Calculated properties

LAK on r2SCAN geometries run on a-InGaZnO (In:Ga:Zn = 1:3:2), O atom (bonded to 2 In and 2 Zn; 3.60 Å from the defect) at interstitial H (charge +1; as a hydroxyl; nearest metals Zn at 2.4 Å, In at 2.5 Å, Zn at 2.6 Å, Ga at 2.8 Å and Zn at 3.5 Å) (remark: such values missed their lab check; a learned potential made the glass) finished: ¹⁷O NMR quadrupolar coupling parameter C_Q = -1.63 MHz
r²SCAN run on In2O3 (amorphous), O atom (bonded to 3 In; 2.95 Å from the defect) at two interstitial H from a split H2 (charge 0; as one H on metal and a hydroxyl; the metals nearest to either H are In at 1.7 Å, In at 2.7 Å, In at 2.8 Å, In at 2.9 Å and In at 3.2 Å) (remark: such values missed their lab check; a learned potential made the glass; includes a lasting rearrangement of the glass) finished: ¹⁷O NMR quadrupolar coupling parameter C_Q = 4.51 MHz, EFG asymmetry parameter η = 0.86
HSE06 on r2SCAN geometries run on amorphous Ga-Zn-O with Ga:Zn = 1:2, O atom (bonded to 4 Zn; 3.87 Å from the defect) at an O vacancy (charge 0; the missing O was bonded to 1 Ga and 3 Zn; nearest metals Zn at 1.5 Å, Ga at 1.7 Å, Zn at 2.2 Å, Zn at 2.2 Å and Zn at 3.3 Å) (remark: such values missed their lab check; a learned potential made the glass) finished: ¹⁷O NMR quadrupolar coupling parameter C_Q = 3.75 MHz
HSE06 on r2SCAN geometries run on amorphous In-Zn oxide (In:Zn = 2:1), O atom (bonded to 2 In and 2 Zn; 3.12 Å from the defect) at an O vacancy holding one H (charge -1; as H on metal; the missing O was bonded to 3 In; nearest metals In at 1.8 Å, In at 2.0 Å, In at 3.0 Å, In at 3.5 Å and Zn at 3.5 Å) (remark: such values missed their lab check; a learned potential made the glass; it may ionize in a larger cell; metals trap two of the electrons, and in HSE06 such forms are almost never as stable as charge +1; includes a lasting rearrangement of the glass) finished: ¹⁷O NMR quadrupolar coupling parameter C_Q = 2.31 MHz
LAK on r2SCAN geometries run on a-InGaZnO (In:Ga:Zn = 2:1:3), O atom (bonded to 2 In and 2 Ga; 2.37 Å from the defect) at interstitial H (charge -1; as H on metal; nearest metals Zn at 1.7 Å, Ga at 1.8 Å, In at 2.6 Å, Ga at 3.0 Å and Zn at 3.0 Å) (remark: such values missed their lab check; a learned potential made the glass; usually not the lowest form at this charge; the sign means little, as η is near 1) finished: ¹⁷O NMR quadrupolar coupling parameter C_Q = -2.67 MHz
LAK on r2SCAN geometries run on amorphous Ga-Zn-O with Ga:Zn = 5:1, O atom (bonded to 3 Ga; 3.22 Å from the defect) at an O vacancy (charge +2; the missing O was bonded to 3 Ga; nearest metals Ga at 1.9 Å, Ga at 2.2 Å, Ga at 2.3 Å, Ga at 3.0 Å and Ga at 3.5 Å) (remark: such values missed their lab check; a learned potential made the glass) finished: ¹⁷O NMR quadrupolar coupling parameter C_Q = 6.17 MHz
r2SCAN with semicore states run on amorphous In-Ga-Zn oxide (In:Ga:Zn = 4:1:1), O atom (bonded to 4 In at 2.05 to 2.51 Å), defect-free, quenched sample 7 (remark: such values missed their lab check; a learned potential made the glass) finished: ¹⁷O NMR quadrupolar coupling parameter C_Q = 2.64 MHz
LAK on r2SCAN geometries run on amorphous Ga-Zn-O with Ga:Zn = 1:5, O atom (bonded to 4 Zn; 3.17 Å from the defect) at interstitial H (charge -1; as H on metal; nearest metals Zn at 1.7 Å, Zn at 1.8 Å, Zn at 2.9 Å, Zn at 3.0 Å and Ga at 3.1 Å) (remark: such values missed their lab check; a learned potential made the glass; usually not the lowest form at this charge) finished: ¹⁷O NMR quadrupolar coupling parameter C_Q = 2.37 MHz